formula	space group	case	functional	remark	result
amorphous In-Ga-Zn-O (In:Ga:Zn = 3:1:2)	-	In atom (bonded to 4 O and 1 H; to 5 O without the defect; 1.84 Å from the defect) at an O vacancy holding one H (charge +1; as H on metal; the missing O was bonded to 3 In and 1 Zn; nearest metals Zn at 1.7 Å, In at 2.2 Å, In at 2.5 Å, In at 2.6 Å and In at 3.4 Å)	r²SCAN	not checked against measurements; a learned potential made the glass; includes a lasting rearrangement of the glass; without the cell's charged background, about 0.2 eV higher per unit of positive charge; with the core hole its sign may differ	initial-state In 1s binding-energy shift (relative to its element's mean in the defect-free film) 0.31 eV; initial-state In 1s binding-energy shift (relative to the same atom without the defect) 0.36 eV
surface reaction Al(N(CH3)2)2(ads) + CuI(ads) → Al(N(CH3)2)2I(ads) + Cu(ads) on θ-CuAl2(001) with Al termination	-	-	r2SCAN+rVV10//rev-vdW-DF2	this method puts whole depositions too far uphill; the surface itself rearranges	reaction energy (each species adsorbed separately) -0.43 eV
2H-MoS2	P63/mmc	P on S's site next to a vacancy of S, 2H polytype, at the measured lattice, charge -1, atom: Mo with 4 S at 2.37 to 2.39 Å and 1 P at 2.40 Å, 2.4 Å from the defect	r2SCAN ΔSCF	such values missed their lab check, which had only other elements	core-level Mo 3d binding-energy shift (relative to the perfect crystal) -0.79 eV; initial-state part of the Mo 3d shift (relative to the perfect crystal) -0.73 eV; final-state (screening) part of the Mo 3d shift (relative to the perfect crystal) -0.06 eV
gas-phase electron-impact dissociative ionization Mo(CO)2(PH3) + e⁻ → PH3⁺ + Mo(CO)2 + 2e⁻	-	-	PBE0-D3(BJ)//ωB97X-D3(BJ)	not checked against measurements; a ground state's spin is unsure	thermochemical threshold energy at 0 K 11.67 eV
the reaction chain-C6* → CCCC* + C2* on Al/Sc-terminated Al3Sc(111)	-	chain-C6: a chain of bare carbon atoms	harmonic transition-state theory on optB88-vdW//rev-vdW-DF2	the same calculation in rev-vdW-DF2 missed its lab check on barriers	log10 of the forward rate constant in s⁻¹ (200 °C) 0.7; log10 of the forward rate constant in s⁻¹ (300 °C) 2.9; log10 of the forward rate constant in s⁻¹ (400 °C) 4.4
HNEt2 adsorbed on α-quartz SiO2(0001) with 9.7 geminal silanols per nm²	-	coverage 0.70 per nm², reacted: C4H12N (with H from the surface, unbound)	RPBE-D3//r2SCAN+rVV10	the same calculation in r2SCAN+rVV10 missed its lab check; other products may be lower	reactive adsorption energy from the gas (negative if exothermic) -0.85 eV
Pt(111) with adsorbed C2H6 and no other surface species or termination layer	-	coverage 0.94 per nm², intact	r2SCAN+rVV10	-	shortest bond from adsorbate H to surface Pt 2.36 Å; largest change in C-H bond length on adsorption 0.015 Å; largest change in C-C bond length on adsorption -0.005 Å
intermediate complex on the reactant side of the transition state for the gas-phase insertion SiH(CH3)3 + SiH2 → CH3Si(CH3)2SiH3	-	singlet	PW6B95-D3(BJ)//ωB97X-D3(BJ)	not checked against measurements	enthalpy at 298 K relative to the separated reactants -77.6 kJ/mol
polar orthorhombic (Pca21) HfO2	-	(101) film at -3% biaxial strain	r2SCAN+rVV10	not checked against measurements	mean static permittivity (at fixed strain) 19.9; static permittivity normal to the film (at fixed strain) 21.5; mean optical permittivity 4.76; static permittivity along the long axis a (at fixed strain) 18.2; static permittivity along b (at fixed strain) 19.8; static permittivity along the polar axis c (at fixed strain) 21.6
interstitial O near the interface of amorphous HfO2 on amorphous In3GaZn2O8	-	0.4 Å into the amorphous In3GaZn2O8 from interface 1, bonded to 1 Hf + 1 O + 2 Zn at charge 0, bonded to 2 In + 2 Zn at charge -2, Fermi level at the VBM of amorphous In3GaZn2O8, against O2 molecules	HISS	one site in one model; not checked against measurements	formation energy (charge 0) 0.96 eV
Al2LaZn2	I4/mmm, No. 139	r2SCAN structure	r2SCAN + spin-orbit coupling	-	product ρλ of resistivity and mean free path (constant mean free path, along a) 15.5 ×10⁻¹⁶ Ω m²; product ρλ of resistivity and mean free path (constant mean free path, along c) 22.0 ×10⁻¹⁶ Ω m²; product ρλ of resistivity and mean free path (constant mean free path, from the conductivity's mean over directions) 17.2 ×10⁻¹⁶ Ω m²
hexagonal La2O3	P-3m1	vacancy of O next to a vacancy of O, charge -2, spin 1, on the O site with 6 La at a mean 2.73 Å and the O site with 4 La at a mean 2.39 Å, about Cs symmetry	HSE	-	net spin on all the La atoms 1.32 electrons; net spin on all the O atoms 0.68 electrons
Si(100)-(2×1) with 0.5 ML NH2 and 0.5 ML H (one of each on every dimer, NH2 all on one side of the row)	-	band of the symmetric N-H stretch of NH2 bonded to Si (one mode per cell) at the reacting site after the step N-H* + SiMe3(NMe2) → N-SiMe3* + HNMe2, 1.2 nm² cell	GGA-PBEsol	the product may have lower forms	harmonic wavenumber 3381 cm-1
nitrogen substituting for oxygen in amorphous indium gallium zinc oxide (In:Ga:Zn = 10:1:1)	-	at an O site originally bonded to In at 2.15 Å, In at 2.15 Å, In at 2.21 Å, In at 2.21 Å, Fermi level at the conduction band minimum, against ½N2 and ½O2	HISS	a learned potential made the glass; not checked against measurements, and a related check on crystals missed; one site in one model	formation energy (charge +1) 6.63 eV; formation energy (charge -1) 3.69 eV
MgO	-	oxygen divacancy (V_{O}–V_{O}), charge +1, spin 1/2, about D2h symmetry, nucleus: O with 6 Mg at 2.09 to 2.13 Å, 2.09 Å from the atom with the most spin, mean of 8 alike	HSE	-	isotropic ¹⁷O hyperfine coupling a -9.17 MHz; axial ¹⁷O hyperfine coupling b (A∥ = a + 2b) -2.23 MHz; quadrupole coupling eQVzz/h of ¹⁷O -0.46 MHz; field-gradient asymmetry η 0.65; net spin on the atom (in its Voronoi cell) 0.014 electrons; net s spin on the atom (in its PAW sphere) 0.001 electrons
[WO2F(OH)2(H2O)]⁻(aq)	-	distorted octahedral, singlet	ωB97M-V/SMD//B3LYP-D4 with no outer waters	-	intrinsic atomic orbital charge on W 2.09 e; intrinsic atomic orbital charge on the F ligand -0.68 e; mean intrinsic atomic orbital charge per oxo ligand -0.78 e; mean intrinsic atomic orbital charge per hydroxide ligand -0.48 e; intrinsic atomic orbital charge on the water ligand 0.10 e; intrinsic atomic orbital charge on the most positive H 0.424 e
beta-N4Si3	P6_3/m, No. 176	Ag dopant on a Si site (Ag_{Si}), net spin 2 μB at charge -1 and 1 μB at charge -2	HISS	such values missed their lab check	emission width at 0 K (electron capture at charge -1) 0.51 eV; emission width at 0 K (hole capture at charge -2) 0.49 eV
gas-phase dissociative ionization e⁻ + AlH(nPr) → Al(nPr) + H⁺ + 2 e⁻	-	-	B2GP-PLYP-D3(BJ)//ωB97X-D3(BJ)	not checked against measurements	thermochemical threshold energy at 0 K 15.57 eV
bare C54-TiSi2(001)	-	surface Ti atom (bonded to 7 Si, and to F of the adsorbate; 0.2 Å above the adsorbate-free surface's top heavy atom; one of 2 alike) beside reacted XeF2 (split into Xe (on Ti) and 2 × F (on Ti)), coverage 0.64 per nm²	r2SCAN ΔSCF on r2SCAN+rVV10 geometries	its lab check passed, but had no case like this; the thin slab distorts; the surface is metastable, as it has a lower form; its calibration, in a metal, may not carry over; other products may be lower	core-level Ti 2p3/2 binding energy (from the Fermi level, calibrated to one measured line) 454.49 eV
reaction Si2* → 2 Si* on Si-terminated TaSi2(10-12)	-	-	r2SCAN+rVV10//rev-vdW-DF2	the same calculation in rev-vdW-DF2 missed its lab check; the surface itself rearranges; the saddle has no imaginary mode on a rigid slab	activation barrier from the adsorbed reactant 0.83 eV
the reaction CH3CH2C(C)(O)CHCC* → CH3CH2C(C)O* + CHCC* on Ru(10-15)	-	-	harmonic transition-state theory on r2SCAN+rVV10//rev-vdW-DF2	the same calculation in rev-vdW-DF2 missed its lab check on barriers	log10 of the forward rate constant in s⁻¹ (200 °C) 4.1; log10 of the forward rate constant in s⁻¹ (300 °C) 5.8; log10 of the forward rate constant in s⁻¹ (400 °C) 7.0; log10 of the backward rate constant in s⁻¹ (300 °C, per site at unit coverages) -1.6
gaseous AgF2⁺	-	cation of: silver difluoride	ωB97M-V//ωB97X-D3(BJ)	a ground state's spin is unsure	ground-state spin multiplicity 3
gas-phase ion-pair formation e⁻ + NiCpH → NiH⁺ + Cp⁻ + e⁻	-	-	PBE0-D3(BJ)//ωB97X-D3(BJ)	not checked against measurements	thermochemical threshold energy at 0 K 9.58 eV
tetragonal (P42/nmc) Hf0.5Zr0.5O2:Eu with Eu at a cation-site fraction of 18.8% and compensating V_O at an O-site fraction of 4.69%	-	stress-free, one quasi-random Hf13Zr13Eu6O61 cell	LDA	not checked against measurements; the tetragonal cell is distorted, and is tetragonal only on average; nearer to cubic than to tetragonal	shortest edge of the pseudocubic cell 5.093 Å; middle edge of the pseudocubic cell 5.101 Å; longest edge of the pseudocubic cell 5.102 Å
amorphous InGaZnO4	-	Ga atom (neighbours O at 1.90, 1.91 and 2.01 Å; nearest metal Ga at 2.71 Å; 3.34 Å from the defect) with the most spin in its sphere at an O vacancy (charge +1; the missing O was bonded to 2 Ga and 1 Zn; nearest metals Ga at 1.1 Å, Zn at 2.1 Å, Ga at 2.8 Å, Ga at 3.0 Å and Ga at 3.2 Å)	r²SCAN	a learned potential made the glass; this form is never the stable one in HSE06	net s spin on the atom (in its PAW sphere) 0.227 electrons; net p spin on the atom (in its PAW sphere) 0.132 electrons; net d spin on the atom (in its PAW sphere) -0.006 electrons
non-crystalline SiCN hydrogenated to 39 at.% H (cell formula Si36N22C28H54)	-	reaction Si-H + HBr → Si-Br + H2 of one molecule with one Si-H bond, at one 1.49 Å bond picked as typical, with the attacked Si bonded to 2 H and 2 C, and the leaving H to 1 Si, before the molecule comes	r2SCAN+rVV10	the glass is a bond-switching model	Bader charge of the attacked Si 2.70 e; Bader charge of the leaving H -0.67 e
amorphous In-Zn-O with In:Zn = 1:3	-	Zn atom (neighbours O at 2.00, 2.05, 2.05 and 2.06 Å; nearest metal Zn at 2.59 Å; 2.32 Å from the defect) at an O vacancy (charge +1; the missing O was bonded to 2 In and 2 Zn; nearest metals Zn at 1.8 Å, Zn at 2.3 Å, In at 2.4 Å, In at 2.6 Å and Zn at 2.8 Å)	LAK on r2SCAN geometries	a learned potential made the glass; it may ionize in a larger cell; this form is never the stable one in HSE06	net s spin on the atom (in its PAW sphere) 0.021 electrons; net p spin on the atom (in its PAW sphere) 0.023 electrons; net d spin on the atom (in its PAW sphere) 0.015 electrons
vacant O site in amorphous Ga–Zn oxide (Ga:Zn = 1:5)	-	-	DD-PBE0	a learned potential made the glass; not checked against measurements	standard deviation over sites of the lowest single-hop barrier (charge +2, the vacancy moves) 0.41 eV
zirconium–lutetium neutral-atom pair in isolation	-	lowest electronic state found, classical scattering by the repulsive part of the potential, by centre-of-mass energy	scalar-relativistic r2SCAN	not checked against measurements	momentum-transfer cross section (at 100 eV) 4.85 Å²; momentum-transfer cross section (at 300 eV) 3.17 Å²; momentum-transfer cross section (at 1000 eV) 1.83 Å²; momentum-transfer cross section (at 3000 eV) 1.02 Å²
CH2CH(CH)O* + O* -> CH2CH(C)O* + OH* on Mo (111)	-	-	optB88-vdW//rev-vdW-DF2	not checked against measurements	reaction energy (each species adsorbed separately) -0.05 eV
amorphous In-Ga-Zn-O (In:Ga:Zn = 2:3:1)	-	O atom (bonded to 3 In and 1 Ga; 3.17 Å from the defect) at an O vacancy holding two H (charge +2; as one H on metal and a hydroxyl; the missing O was bonded to 2 In, 1 Ga and 1 Zn; nearest metals Ga at 1.8 Å, In at 2.2 Å, Zn at 2.5 Å, In at 2.5 Å and In at 3.6 Å)	HSE06 on r2SCAN geometries	such values missed their lab check; a learned potential made the glass; the sign means little, as η is near 1	quadrupole coupling C_Q of ¹⁷O 2.40 MHz
aqueous [Co(C4H4NO2)(H2O)5]⁺	-	octahedral, quartet, ligand bound by 1 amide N; ligand, in any protonation state: succinimidate	ωB97M-V/SMD//B3LYP-D4 with no outer waters	-	Wiberg bond order from Co to the ligand's amide N 0.23; lowest Wiberg bond order from Co to water 0.14; highest Wiberg bond order from Co to water 0.16